Relaxed structures from a DFT study of interstitial O near the interface of orthorhombic Hf0.5Zr0.5O2(100) on amorphous Al2O3

They can include metastable forms and reference structures, such as a clean host or a free molecule. Learned potentials proposed many of the starting structures, and made any amorphous part.

A periodic cell (Al54Hf25O182Zr25, charge +1, net moment 1 μB), relaxed in HSE06:
286
Lattice="11.3069 0 0 0.0483 11.343 0 0 0 24.4208" pbc="T T T"
O 7.114 3.966 0.048
O 6.214 1.596 0.097
O 3.62 8.177 0.11
O 7.522 8.69 0.108
O 4.491 10.776 0.091
O 1.391 3.399 0.174
O 4.704 4.494 0.228
O 8.626 6.115 0.167
O 10.072 10.081 0.384
O 8.988 2.192 0.49
O 11.136 6.468 0.514
O 1.816 10.995 0.512
Zr 6.418 11.105 0.937
Zr 4.146 6.384 1.046
Zr 1.915 1.642 1.131
Zr 8.867 4.254 1.141
Zr 11.1 8.324 1.224
Hf 1.074 5.072 1.409
Hf 9.87 0.623 1.541
Hf 5.54 3.042 1.457
Hf 7.551 7.218 1.498
Hf 3.249 9.733 1.452
O 3.781 1.827 1.808
O 8.156 10.966 1.967
O 10.646 4.06 2.078
O 1.537 8.616 2.068
O 5.924 6.198 2.235
O 9.446 7.929 2.416
O 0.413 1.147 2.482
O 2.792 5.652 2.514
O 5.087 10.219 2.462
O 7.304 3.417 2.552
O 6.053 1.222 2.71
O 3.856 8.008 2.729
O 1.625 3.407 2.784
O 8.363 5.674 2.792
O 10.56 10.289 2.859
O 0.377 6.424 3.094
O 7.102 8.553 3.106
O 2.65 10.956 3.109
O 9.397 1.78 3.207
O 4.879 3.962 3.208
Zr 4.348 0.635 3.713
Zr 8.797 9.661 3.696
Zr 11.142 2.9 3.767
Zr 6.59 5.13 3.847
Zr 2.111 7.432 3.773
Hf 7.56 1.842 4.067
Hf 3.071 4.088 4.1
Hf 9.878 6.376 4.063
Hf 5.328 8.65 4.078
Hf 0.804 10.899 4.079
O 3.2 2.029 4.629
O 0.956 8.869 4.646
O 7.733 11.115 4.64
O 10.027 4.354 4.67
O 5.455 6.616 4.707
O 0.159 1.282 5.113
O 2.416 5.828 5.109
O 9.219 8.108 5.087
O 4.7 10.391 5.113
O 6.94 3.534 5.159
O 5.819 1.296 5.391
O 1.316 3.546 5.395
O 8.095 5.838 5.382
O 3.562 8.123 5.372
O 10.375 10.374 5.426
O 8.857 2.039 5.817
O 4.354 4.302 5.85
O 11.128 6.589 5.803
O 6.628 8.858 5.817
O 2.102 11.095 5.82
Zr 1.957 1.78 6.38
Zr 8.732 4.086 6.401
Zr 4.234 6.361 6.388
Zr 11.011 8.638 6.378
Zr 6.514 10.894 6.387
Hf 9.991 0.622 6.698
Hf 5.494 2.872 6.74
Hf 0.935 5.142 6.688
Hf 7.763 7.418 6.718
Hf 3.263 9.699 6.719
O 3.776 1.742 7.316
O 10.559 3.997 7.314
O 6.08 6.278 7.268
O 1.535 8.594 7.286
O 8.318 10.85 7.333
O 0.46 1.109 7.717
O 7.244 3.422 7.71
O 2.716 5.641 7.677
O 9.53 7.964 7.769
O 5.048 10.2 7.789
O 1.575 3.377 8.01
O 8.452 5.678 8.001
O 3.89 7.949 7.982
O 10.669 10.206 8.012
O 6.134 1.147 8.07
O 0.386 6.291 8.447
O 9.415 1.756 8.481
O 4.912 3.985 8.548
O 7.184 8.533 8.496
O 2.709 10.807 8.494
Zr 11.1 2.856 9.04
Zr 6.635 5.159 9.028
Zr 2.108 7.392 8.976
Zr 8.897 9.713 9.048
Zr 4.389 0.578 9.061
Hf 3.047 4.008 9.246
Hf 0.842 10.827 9.281
Hf 7.632 1.782 9.418
Hf 9.89 6.388 9.355
Hf 5.362 8.562 9.358
O 5.346 6.543 9.805
O 3.196 1.966 9.912
O 0.948 8.813 9.911
O 10.145 4.38 10.043
O 7.693 11.075 10.024
O 7.219 3.563 10.223
O 2.531 5.754 10.191
O 0.238 1.201 10.283
O 9.314 8.139 10.432
O 4.792 10.33 10.521
O 8.094 5.891 10.562
O 3.519 8.098 10.643
O 10.343 10.443 10.628
O 1.345 3.504 10.694
O 5.772 1.37 10.81
O 6.723 8.775 11.095
O 8.938 1.967 11.167
O 11.124 6.621 11.185
O 2.142 10.928 11.189
O 4.081 4.037 11.315
Zr 1.904 1.57 11.509
Zr 8.626 4.113 11.643
Zr 4.034 6.324 11.608
Zr 11.104 8.767 11.647
O 5.344 4.65 11.688
Zr 6.518 10.867 11.756
Hf 0.739 5.02 11.892
Hf 8.026 7.398 12.002
Hf 3.396 9.553 12.118
Hf 10.042 0.6 12.2
O 5.961 7.125 12.231
Hf 5.331 2.643 12.437
O 10.427 4.094 12.701
O 2.304 5.939 12.684
O 8.445 10.662 12.729
O 3.38 1.879 12.848
O 1.537 8.544 12.785
O 0.417 1.65 12.906
O 7.212 3.246 12.977
O 8.269 5.68 13.093
O 9.736 8.071 13.145
O 11.144 10.343 13.122
O 5.228 9.764 13.205
O 6.07 0.862 13.292
O 3.841 7.655 13.375
O 1.367 3.878 13.896
Al 5.655 7.908 13.882
O 7.447 8.244 13.873
O 2.893 10.422 13.92
O 9.504 1.899 13.973
Al 11.003 2.952 13.98
Al 2.113 7.145 14.04
Al 8.7 9.511 14.118
Al 2.842 2.858 14.229
O 4.402 3.706 14.21
Al 1.217 9.909 14.218
Al 8.019 2.698 14.411
O 0.323 6.368 14.481
O 5.911 6.081 14.65
Al 7.682 5.745 14.762
Al 10.208 7.36 14.773
Al 6.418 0.318 14.924
Al 4.201 9.963 15.064
Al 4.475 5.171 15.17
O 2.767 5.808 15.306
O 1.617 8.416 15.286
O 7.786 10.534 15.298
O 8.125 4.141 15.431
Al 0.979 4.958 15.411
O 10.057 9.056 15.41
O 7.037 1.81 15.515
O 5.257 8.526 15.504
O 2.222 2.144 15.604
O 10.825 3.859 15.611
O 8.932 6.604 15.733
O 0.782 10.968 15.652
O 5.053 11.335 15.846
Al 1.609 0.905 16.56
O 3.23 9.944 16.567
Al 11.016 9.973 16.609
Al 9.395 3.97 16.692
O 4.458 4.916 16.927
Al 6.113 8.148 17.017
Al 2.211 8.632 16.962
Al 8.207 10.29 16.997
Al 7.339 1.995 17.216
O 1.191 5.247 17.221
O 9.083 2.318 17.332
O 7.85 8.615 17.344
O 6.655 6.443 17.372
Al 2.941 5.664 17.496
O 9.803 10.881 17.458
Al 4.321 11.014 17.533
Al 8.565 6.877 17.674
O 7.282 0.294 17.754
O 0.424 1.342 17.808
O 3.113 7.384 17.769
O 0.721 9.167 17.816
O 2.775 0.658 17.877
O 6.431 3.221 17.899
Al 5.941 4.86 17.904
O 5.353 9.433 17.939
O 8.998 5.082 17.996
Al 10.065 1.153 18.31
O 10.338 7.157 18.259
Al 0.23 5.865 18.593
O 5.05 0.306 19.032
Al 1.623 1.094 19.204
O 3.122 5.35 19.305
Al 0.047 8.341 19.314
Al 6.881 0.127 19.468
O 1.231 7.013 19.48
Al 5.013 9.233 19.628
O 5.856 4.95 19.667
O 7.981 6.811 19.712
O 10.204 2.153 19.818
O 1.677 2.855 19.757
O 10.863 4.758 19.779
Al 3.069 7.254 19.768
O 8.823 0.214 19.942
O 5.007 7.49 19.862
O 3.233 9.21 19.851
Al 9.049 5.15 19.957
O 0.526 11.183 20.007
O 9.829 8.909 20.141
O 4.45 2.838 20.338
O 8.112 3.723 20.318
Al 3.056 3.888 20.253
Al 6.312 6.462 20.348
O 6.827 1.639 20.371
Al 0.094 3.233 20.433
O 6.434 10.037 20.366
O 2.746 0.551 20.532
Al 4.42 1.087 20.465
Al 6.272 3.388 20.473
Al 8.606 2.011 20.646
Al 10.25 10.592 20.668
Al 2.055 10.239 20.759
O 0.823 8.938 20.979
Al 8.905 7.704 21.146
O 9.32 6.004 21.566
O 3.042 7.176 21.802
O 2.514 4.303 21.941
O 4.992 0.304 21.974
O 7.743 8.713 22.042
O 0.219 2.78 22.139
O 6.419 6.262 22.082
Al 6.311 10.309 22.117
O 6.227 3.529 22.286
O 8.735 2.072 22.413
O 0.468 6.361 22.447
Al 0.268 8.116 22.417
O 2.782 10.095 22.426
O 10.27 10.569 22.416
O 5.296 8.896 22.549
Al 2.128 5.91 22.645
Al 3.596 8.554 22.803
Al 1.795 2.991 22.926
O 9.864 7.99 22.905
Al 3.63 0.141 23.116
Al 6.591 7.786 23.113
Al 10.058 6.01 23.295
O 2.733 1.61 23.4
Al 7.285 2.504 23.39
Al 10.186 2.48 23.426
Al 6.057 4.987 23.408
Al 8.84 9.582 23.409
O 7.421 10.872 23.396
O 10.037 4.235 23.784
O 0.804 8.947 23.837
Al 0.234 10.682 23.82
O 11.137 1.096 24.23
O 5.924 6.688 24.336
O 2.425 5.833 24.372

A periodic cell (Al54Hf25O182Zr25), relaxed in HSE06:
286
Lattice="11.3069 0 0 0.0483 11.343 0 0 0 24.4208" pbc="T T T"
O 6.212 1.595 0.097
O 7.113 3.968 0.066
O 3.618 8.17 0.11
O 7.526 8.677 0.099
O 4.488 10.768 0.089
O 1.385 3.392 0.176
O 4.701 4.495 0.225
O 8.632 6.104 0.168
O 10.075 10.067 0.384
O 8.962 2.185 0.472
O 11.139 6.456 0.512
O 1.819 10.992 0.495
Zr 6.415 11.112 0.944
Zr 4.152 6.385 1.048
Zr 1.921 1.637 1.132
Zr 8.872 4.254 1.149
Zr 11.107 8.311 1.222
Hf 1.083 5.069 1.415
Hf 9.871 0.62 1.539
Hf 5.547 3.048 1.456
Hf 7.556 7.216 1.493
Hf 3.253 9.733 1.453
O 3.787 1.839 1.792
O 8.162 10.964 1.946
O 10.654 4.06 2.07
O 1.541 8.623 2.066
O 5.929 6.198 2.231
O 9.456 7.929 2.409
O 5.093 10.225 2.449
O 0.419 1.153 2.476
O 2.804 5.657 2.518
O 7.313 3.426 2.558
O 6.062 1.23 2.694
O 3.861 8.015 2.725
O 1.63 3.418 2.787
O 8.37 5.681 2.791
O 10.558 10.304 2.86
O 0.391 6.433 3.083
O 7.11 8.565 3.077
O 2.653 10.977 3.085
O 9.405 1.795 3.186
O 4.89 3.966 3.204
Zr 4.353 0.655 3.708
Zr 8.799 9.667 3.691
Zr 11.153 2.907 3.768
Zr 2.122 7.444 3.777
Zr 6.595 5.146 3.854
Hf 7.57 1.866 4.059
Hf 3.084 4.106 4.105
Hf 9.895 6.386 4.061
Hf 5.342 8.67 4.067
Hf 0.812 10.916 4.081
O 3.203 2.049 4.611
O 0.984 8.886 4.644
O 7.755 11.146 4.601
O 10.033 4.362 4.653
O 5.476 6.641 4.698
O 0.167 1.304 5.105
O 2.433 5.851 5.118
O 9.242 8.121 5.07
O 4.71 10.411 5.074
O 6.959 3.558 5.171
O 5.827 1.323 5.351
O 1.336 3.571 5.406
O 8.119 5.85 5.371
O 3.581 8.143 5.37
O 10.412 10.388 5.427
O 8.872 2.063 5.798
O 4.376 4.338 5.821
O 11.156 6.599 5.792
O 6.664 8.888 5.759
O 2.119 11.125 5.796
Zr 1.972 1.81 6.389
Zr 8.772 4.11 6.396
Zr 4.253 6.394 6.397
Zr 11.035 8.65 6.386
Zr 6.536 10.925 6.359
Hf 9.999 0.642 6.695
Hf 5.515 2.906 6.721
Hf 0.992 5.176 6.715
Hf 7.787 7.451 6.689
Hf 3.27 9.726 6.712
O 3.799 1.779 7.269
O 10.602 4.041 7.29
O 6.098 6.316 7.253
O 1.55 8.618 7.301
O 8.35 10.85 7.267
O 0.472 1.145 7.707
O 7.283 3.451 7.733
O 2.76 5.7 7.702
O 9.549 7.977 7.739
O 5.056 10.248 7.698
O 6.173 1.188 7.999
O 8.468 5.707 7.982
O 3.921 7.992 7.995
O 10.674 10.223 8.017
O 1.633 3.431 8.054
O 9.437 1.829 8.438
O 0.411 6.332 8.446
O 7.2 8.575 8.408
O 4.934 4.027 8.476
O 2.697 10.865 8.457
Zr 4.416 0.615 9.001
Zr 11.13 2.906 9.022
Zr 6.657 5.201 9.007
Zr 2.153 7.41 9
Zr 8.886 9.719 9.041
Hf 9.911 6.399 9.348
Hf 0.841 10.86 9.276
Hf 7.639 1.919 9.36
Hf 3.138 4.043 9.361
Hf 5.424 8.623 9.366
O 3.235 2.009 9.933
O 5.437 6.58 9.85
O 7.79 11.227 9.871
O 10.087 4.381 9.985
O 1.015 8.857 9.964
O 2.501 5.772 10.239
O 0.217 1.244 10.27
O 7.1 3.644 10.304
O 4.825 10.383 10.3
O 9.347 8.135 10.39
O 8.105 5.92 10.556
O 3.571 8.088 10.645
O 10.34 10.459 10.614
O 5.794 1.42 10.666
O 1.339 3.537 10.723
O 6.863 8.952 10.979
O 8.888 2.01 11.156
O 4.402 4.263 11.241
O 11.159 6.63 11.175
O 2.096 10.996 11.151
Zr 1.88 1.642 11.498
Zr 4.157 6.316 11.636
Zr 11.041 8.772 11.636
Zr 6.652 10.971 11.563
Zr 8.645 4.172 11.657
Hf 0.836 5.094 11.923
Hf 7.872 7.435 11.971
Hf 3.172 9.538 12.03
Hf 10.033 0.625 12.178
Hf 5.323 2.724 12.243
O 5.94 6.852 12.386
O 10.484 4.129 12.642
O 5.037 10.123 12.588
O 2.419 5.951 12.744
O 8.479 10.664 12.704
O 3.409 1.958 12.768
O 1.49 8.505 12.809
O 0.403 1.658 12.914
O 7.097 3.411 12.951
O 8.359 5.703 13.099
O 9.672 8.086 13.109
O 11.169 10.356 13.099
O 6.191 0.952 13.169
O 3.886 7.765 13.432
O 9.431 1.96 13.871
Al 10.967 2.983 13.94
O 1.382 3.88 13.908
O 7.405 8.188 13.895
O 5.505 9.913 13.884
Al 5.659 7.682 14.041
O 2.911 10.331 13.951
Al 2.179 7.155 14.079
Al 8.66 9.485 14.102
Al 2.87 2.859 14.208
O 4.407 3.731 14.178
Al 1.206 9.886 14.242
Al 7.87 2.626 14.323
O 0.327 6.36 14.453
Al 7.716 5.65 14.739
Al 10.165 7.314 14.711
Al 6.306 0.193 14.793
O 5.954 5.976 14.807
Al 4.478 5.104 15.235
Al 4.155 9.864 15.207
O 1.636 8.392 15.323
O 7.774 10.503 15.287
O 8.102 4.042 15.396
Al 0.967 4.953 15.405
O 2.782 5.8 15.362
O 10.059 9.006 15.381
O 6.967 1.697 15.458
O 2.262 2.064 15.547
O 10.812 3.845 15.586
O 8.932 6.539 15.729
O 5.168 8.343 15.65
O 0.769 10.933 15.67
O 5.029 11.296 15.927
Al 1.616 0.882 16.553
Al 10.986 9.925 16.603
Al 9.366 3.906 16.66
O 3.186 9.924 16.685
O 4.434 4.846 16.985
Al 2.179 8.592 17.013
Al 8.167 10.254 16.982
Al 7.306 1.922 17.142
Al 6.094 8.084 17.121
O 1.171 5.22 17.224
O 9.06 2.253 17.287
O 7.842 8.568 17.348
Al 2.924 5.634 17.508
O 6.652 6.392 17.467
O 9.777 10.836 17.451
Al 4.319 11.026 17.577
Al 8.559 6.822 17.656
O 7.272 0.254 17.771
O 0.413 1.318 17.793
O 3.09 7.35 17.813
O 0.679 9.128 17.831
O 2.773 0.688 17.891
O 6.447 3.169 17.864
Al 5.94 4.795 17.926
O 9.004 5.025 17.979
O 5.363 9.422 17.994
Al 10.047 1.119 18.277
O 10.312 7.116 18.274
Al 0.207 5.83 18.595
O 5.043 0.311 19.063
Al 1.605 1.078 19.202
O 3.098 5.325 19.325
Al 11.324 8.303 19.324
Al 6.867 0.111 19.478
O 1.203 6.979 19.494
O 5.843 4.893 19.688
O 7.98 6.765 19.734
Al 5.004 9.202 19.669
O 10.189 2.124 19.791
O 1.663 2.835 19.762
O 10.849 4.731 19.792
Al 3.049 7.222 19.78
O 5.002 7.455 19.873
O 3.224 9.181 19.878
O 8.808 0.186 19.959
Al 9.04 5.122 19.962
O 0.512 11.161 20.004
O 9.813 8.881 20.151
O 8.106 3.697 20.328
Al 3.043 3.864 20.266
Al 6.306 6.417 20.344
O 6.82 1.614 20.4
O 4.436 2.819 20.377
Al 0.074 3.201 20.426
O 6.418 10.029 20.393
O 2.724 0.531 20.538
Al 4.396 1.072 20.488
Al 6.268 3.353 20.516
Al 8.6 1.981 20.641
Al 10.236 10.568 20.667
Al 2.037 10.219 20.761
O 0.809 8.916 20.979
Al 8.896 7.671 21.154
O 9.321 5.975 21.579
O 3.035 7.157 21.809
O 4.967 0.294 21.994
O 2.502 4.287 21.951
O 7.742 8.688 22.042
O 0.208 2.758 22.133
O 6.407 6.241 22.084
Al 6.29 10.315 22.135
O 6.24 3.509 22.314
O 8.743 2.055 22.406
Al 0.262 8.1 22.42
O 2.765 10.078 22.43
O 10.268 10.551 22.416
O 0.466 6.345 22.452
O 5.287 8.884 22.548
Al 2.123 5.894 22.653
Al 3.586 8.541 22.803
Al 1.779 2.978 22.928
O 9.863 7.971 22.912
Al 3.603 0.125 23.128
Al 6.586 7.774 23.105
Al 10.059 5.994 23.299
O 2.72 1.602 23.399
Al 7.318 2.494 23.421
Al 10.182 2.468 23.421
Al 6.057 4.977 23.415
Al 8.835 9.566 23.408
O 7.418 10.862 23.397
O 10.036 4.22 23.786
O 0.805 8.934 23.835
Al 0.23 10.67 23.819
O 11.127 1.087 24.23
O 5.927 6.684 24.336
O 2.427 5.827 24.377

A periodic cell (Al54Hf25O182Zr25), relaxed in HSE06:
286
Lattice="11.3069 0 0 0.0483 11.343 0 0 0 24.4208" pbc="T T T"
O 6.21 1.599 0.098
O 7.114 3.969 0.055
O 3.62 8.177 0.113
O 7.534 8.676 0.1
O 4.489 10.775 0.091
O 1.393 3.397 0.173
O 4.703 4.494 0.225
O 8.631 6.108 0.169
O 10.075 10.074 0.39
O 8.971 2.188 0.48
O 11.138 6.462 0.51
O 1.813 10.995 0.511
Zr 6.41 11.116 0.948
Zr 1.915 1.642 1.136
Zr 8.868 4.253 1.149
Zr 4.148 6.386 1.051
Zr 11.102 8.314 1.229
Hf 1.078 5.07 1.414
Hf 9.868 0.622 1.547
Hf 5.54 3.047 1.462
Hf 7.553 7.216 1.499
Hf 3.248 9.736 1.458
O 3.781 1.831 1.802
O 8.154 10.966 1.958
O 10.65 4.056 2.072
O 1.537 8.621 2.068
O 5.926 6.192 2.231
O 9.447 7.931 2.415
O 0.414 1.149 2.483
O 2.796 5.654 2.514
O 5.085 10.226 2.462
O 7.306 3.421 2.556
O 6.053 1.227 2.709
O 3.855 8.012 2.729
O 1.626 3.41 2.783
O 8.365 5.676 2.792
O 10.55 10.302 2.871
O 0.378 6.431 3.086
O 7.099 8.558 3.091
O 2.648 10.961 3.108
O 9.396 1.788 3.199
O 4.879 3.964 3.207
Zr 4.347 0.641 3.725
Zr 8.791 9.662 3.703
Zr 11.146 2.901 3.774
Zr 2.113 7.439 3.781
Zr 6.59 5.137 3.856
Hf 7.563 1.851 4.074
Hf 3.073 4.095 4.108
Hf 9.883 6.38 4.069
Hf 5.329 8.659 4.083
Hf 0.804 10.901 4.094
O 3.195 2.034 4.624
O 0.959 8.872 4.646
O 7.738 11.127 4.629
O 10.029 4.356 4.662
O 5.457 6.626 4.7
O 0.158 1.289 5.116
O 2.414 5.837 5.108
O 9.221 8.114 5.082
O 4.699 10.4 5.113
O 6.94 3.542 5.164
O 5.821 1.305 5.384
O 1.318 3.553 5.394
O 8.103 5.839 5.374
O 3.567 8.13 5.374
O 10.389 10.378 5.443
O 8.859 2.044 5.814
O 4.357 4.314 5.837
O 11.13 6.594 5.801
O 6.639 8.874 5.789
O 2.104 11.099 5.823
Zr 1.951 1.788 6.393
Zr 8.739 4.095 6.409
Zr 4.239 6.375 6.401
Zr 11.013 8.644 6.404
Zr 6.52 10.906 6.391
Hf 9.983 0.622 6.721
Hf 5.499 2.887 6.742
Hf 0.943 5.153 6.698
Hf 7.773 7.431 6.71
Hf 3.263 9.701 6.739
O 3.778 1.764 7.301
O 10.561 4.019 7.309
O 6.085 6.283 7.251
O 1.54 8.591 7.292
O 8.318 10.853 7.32
O 0.46 1.109 7.727
O 7.253 3.434 7.721
O 2.723 5.654 7.676
O 9.538 7.959 7.757
O 5.055 10.223 7.79
O 1.566 3.389 8.003
O 8.45 5.692 7.994
O 3.904 7.962 7.994
O 10.647 10.211 8.041
O 6.134 1.175 8.055
O 7.185 8.552 8.426
O 9.415 1.792 8.467
O 4.914 4.02 8.518
O 0.408 6.292 8.457
O 2.704 10.802 8.492
Zr 6.638 5.191 9.031
Zr 2.135 7.39 9.002
Zr 4.39 0.591 9.059
Zr 11.096 2.872 9.053
Zr 8.856 9.711 9.093
Hf 3.058 4.004 9.245
Hf 0.837 10.83 9.297
Hf 7.627 1.851 9.409
Hf 9.901 6.388 9.356
Hf 5.41 8.613 9.391
O 5.418 6.616 9.826
O 3.111 1.922 9.853
O 0.96 8.818 9.915
O 10.101 4.383 10.017
O 7.751 11.189 9.981
O 2.626 5.746 10.206
O 0.205 1.204 10.303
O 7.172 3.609 10.255
O 9.344 8.116 10.411
O 4.778 10.366 10.52
O 8.088 5.913 10.556
O 10.337 10.434 10.639
O 1.305 3.52 10.681
O 3.529 8.15 10.65
O 5.766 1.371 10.777
O 6.856 8.946 10.966
O 8.932 2.016 11.17
O 4.069 3.728 11.178
O 11.181 6.613 11.174
O 2.119 10.949 11.198
Zr 1.897 1.592 11.511
O 5.123 4.603 11.642
Zr 11.09 8.757 11.648
Zr 8.619 4.155 11.655
Zr 4.1 6.438 11.661
Zr 6.559 10.868 11.698
Hf 0.785 5.034 11.919
Hf 7.896 7.439 11.967
Hf 3.397 9.602 12.131
Hf 10.041 0.617 12.173
O 5.915 6.993 12.327
Hf 5.324 2.616 12.43
O 10.445 4.12 12.691
O 2.367 5.933 12.711
O 8.463 10.691 12.721
O 1.523 8.544 12.795
O 0.409 1.659 12.91
O 3.368 1.822 12.876
O 7.182 3.296 12.979
O 8.286 5.708 13.095
O 9.701 8.075 13.118
O 11.131 10.348 13.123
O 5.217 9.788 13.199
O 6.106 0.863 13.271
O 3.816 7.726 13.435
O 1.377 3.87 13.901
Al 5.652 7.855 13.896
O 7.422 8.274 13.851
O 2.873 10.434 13.935
O 9.489 1.921 13.955
Al 10.989 2.964 13.966
Al 2.113 7.156 14.048
Al 8.71 9.515 14.086
Al 2.838 2.826 14.241
O 4.39 3.677 14.226
Al 1.202 9.903 14.212
Al 7.993 2.693 14.39
O 0.32 6.359 14.461
Al 10.179 7.338 14.73
Al 7.679 5.715 14.751
O 5.919 6.049 14.757
Al 6.424 0.299 14.896
Al 4.215 9.943 15.034
Al 4.473 5.133 15.193
O 2.767 5.801 15.338
O 1.595 8.409 15.299
O 7.804 10.533 15.286
O 8.128 4.12 15.431
Al 0.981 4.954 15.408
O 10.055 9.031 15.397
O 7.03 1.795 15.506
O 5.279 8.52 15.509
O 2.214 2.142 15.629
O 10.826 3.859 15.606
O 8.92 6.591 15.728
O 0.772 10.954 15.657
O 5.064 11.317 15.833
Al 1.602 0.886 16.56
O 3.246 9.921 16.552
Al 11.013 9.939 16.6
Al 9.397 3.955 16.686
O 4.446 4.885 16.954
Al 6.12 8.135 17.019
Al 2.213 8.626 16.959
Al 8.212 10.279 16.981
Al 7.341 1.984 17.202
O 1.178 5.241 17.224
O 9.087 2.303 17.329
O 7.855 8.607 17.341
O 6.652 6.441 17.422
Al 2.932 5.657 17.487
O 9.809 10.859 17.457
Al 4.329 10.997 17.515
O 7.292 0.282 17.749
Al 8.566 6.865 17.661
O 0.425 1.332 17.814
O 3.105 7.376 17.778
O 0.725 9.159 17.822
O 2.77 0.625 17.875
O 6.446 3.214 17.898
Al 5.938 4.848 17.913
O 5.357 9.42 17.945
O 9.009 5.071 17.994
Al 10.064 1.136 18.305
O 10.333 7.152 18.263
Al 0.221 5.857 18.594
O 5.054 0.308 19.015
Al 1.626 1.08 19.201
O 3.113 5.343 19.308
Al 0.046 8.333 19.314
Al 6.879 0.118 19.458
O 1.223 7.001 19.487
Al 5.011 9.217 19.63
O 5.853 4.934 19.678
O 7.986 6.798 19.725
O 10.203 2.14 19.815
O 1.68 2.842 19.759
O 10.863 4.748 19.785
Al 3.064 7.241 19.765
O 8.824 0.203 19.943
O 5.004 7.477 19.872
O 3.233 9.199 19.855
Al 9.049 5.143 19.96
O 0.528 11.176 20.015
O 9.832 8.901 20.147
O 4.451 2.829 20.344
O 8.114 3.714 20.321
Al 3.057 3.88 20.253
Al 6.314 6.45 20.347
O 6.828 1.628 20.369
Al 0.094 3.22 20.43
O 6.426 10.035 20.366
O 2.752 0.539 20.527
Al 4.424 1.076 20.456
Al 6.275 3.377 20.483
Al 8.606 2 20.643
Al 10.251 10.584 20.672
Al 2.056 10.23 20.76
O 0.825 8.93 20.982
Al 8.908 7.694 21.151
O 9.325 5.993 21.572
O 3.042 7.17 21.808
O 2.515 4.297 21.942
O 4.992 0.299 21.971
O 7.744 8.709 22.037
O 0.22 2.773 22.137
O 6.422 6.255 22.084
Al 6.312 10.306 22.119
O 6.237 3.52 22.294
O 8.739 2.064 22.409
O 0.47 6.354 22.448
Al 0.27 8.109 22.419
O 2.783 10.09 22.427
O 10.27 10.565 22.421
Al 2.13 5.904 22.648
O 5.298 8.892 22.551
Al 3.597 8.549 22.806
Al 1.794 2.986 22.927
O 9.865 7.984 22.904
Al 3.63 0.138 23.114
Al 6.595 7.781 23.111
Al 10.06 6.001 23.299
O 2.731 1.604 23.397
Al 7.302 2.5 23.408
Al 10.186 2.475 23.424
Al 6.058 4.983 23.41
Al 8.839 9.577 23.413
O 7.419 10.867 23.399
O 10.036 4.227 23.784
O 0.805 8.942 23.838
Al 0.233 10.677 23.827
O 11.132 1.094 24.234
O 5.924 6.688 24.335
O 2.426 5.831 24.374
